Formula; Space group; System; Functional; Result
Zr2MnIr2CuAl2; Fmm2; +0.75% biaxial strain in the (100) plane; MS-PBEl; DOS near E_F (about ±0.4 eV) 0.376 states/eV per atom
AgAlGeS4; I-4; +2% uniaxial strain along [001]; HSE06; theoretical band-gap energy 3.3 eV
La3CuSnSe7; P63; -1% biaxial strain in the (0001) plane; PBEsol0; theoretical minimum direct band gap 2.946 eV
cassiterite (SnO2); -; -1.5% biaxial strain in the (100) plane; r2SCAN; "m_h* (harmonic average over directions) 1.510 m_e; ΔE vs. the undeformed cell 4.937 meV atom⁻¹; direction-averaged in-plane stress σ_ip (positive for tension) -4.292 GPa"
HfZr2NbS8; I4/mmm; -; PBEsol; V/N 19 Å^3/atom
AgCdAlTe3; Cm; +1.6% biaxial strain in the (001) plane; evGW@r²SCAN; theoretical band-gap energy 1.6 eV
BiSb3S3Te3; Imm2; at 2 GPa; HSE06; DOS near E_F (about ±0.2 eV) 0.390 states/eV per atom
La2PtLi; Pmc21; -; PET-OMat-S (machine-learned potential); ΔH_f -0.6 eV/atom
TiCuB; P-3m1; -; r²SCAN-L; V/N 12 Å^3/atom
TlPbBr3; Pnma; -; evGW0@PBEsol; theoretical band-gap energy 3.5 eV
Y2PN2; I4/mmm; -; HSE06; DOS near E_F (about ±0.2 eV) 0.356 states/eV per atom
HfSiGe2O8; C2/m; -; PBEsol; compression modulus 239 GPa